| crystal | case | method | remark | result |
|---|---|---|---|---|
| a-InGaZnO4 (cooling rate 270 K/ps) | In atom (with a share of the trapped electrons; neighbours O at 2.02, 2.09 and 2.29 Å; nearest metal Zn at 2.68 Å; 1.43 Å from the defect) at an O vacancy (charge 0; the missing O was bonded to 1 In and 3 Zn; nearest metals In at 1.4 Å, Zn at 1.7 Å, Zn at 2.1 Å, Zn at 2.4 Å and Ga at 3.7 Å) | LAK on r2SCAN geometries | such values missed their lab check, which had only other elements; a learned potential made the glass | C_Q (e²qQ/h) of ¹¹⁵In -353 MHz; asymmetry parameter of the nuclear quadrupole interaction 0.55 |
| gas-phase dissociation SeMeCl⁺ → SeCl⁺ + CH3 | - | ωB97M-V//ωB97X-D3(BJ) | not checked against measurements | dissociation energy at 0 K 3.16 eV |